At the rev-vdW-DF2 level, the band of the Si-O stretch of OH bonded to Si (mixed with the bend of OH bonded to Si; motion of the slab's own bonds; 4 modes per cell) at the reacting site before the step O-H* + Si(nPr)(OMe)3 → O-Si(nPr)(OMe)2* + MeOH on α-cristobalite SiO2(101) with a single-silanol density of 4.9 nm⁻² (1.6 nm² supercell) (remark: not checked against measurements) shows an infrared intensity (per cell, field normal to the surface) of 280 km/mol. According to rev-vdW-DF2, the band of the Si-Si stretch of SiH3 bonded to Si (mixed with the motion of the slab's own bonds; one mode per cell) at the reacting site after the step SiH4(g) → SiH3* + H* (at two neighbouring top atoms (bare Si and bare Si)) on otherwise H-covered Si(111) (1.2 nm² cell) (remark: not checked against measurements; the product may have lower forms) has an infrared intensity (per cell, field normal to the surface) of 0.1 km/mol.